Crystal	Case	Method	Remark	Result
clean tungsten (110) surface	reaction WOCl4 → WOCl4* (between the inhibitors) at a full inhibitor layer of butanethiol (bound by BuSH → C4H9S* + ½ H2; 6.1 per nm²), less one molecule per cell,, supercell area of 1.48 nm²	r²SCAN+rVV10	not checked against measurements; the inhibitors move aside, over an unknown barrier; the reference layer relaxed to a lower form	ΔE, separated reactants → adsorbed products -3.04 eV
clean copper (111) surface	reaction [C6H6N]* + Ru(dmpd)2 → dmpd* + [C6H6N]Ru(dmpd) (Ru(dmpd)2 = bis(2,4-dimethylpentadienyl)ruthenium) at a full inhibitor layer of aniline (bound by aniline → C6H6N* + ½ H2; 5.4 per nm²), less one molecule per cell,, supercell area of 1.48 nm²	rev-vdW-DF2//r²SCAN+rVV10	not checked against measurements; a surface atom is drawn up, over an unknown barrier	energy of the separated products relative to the separated reactants 3.30 eV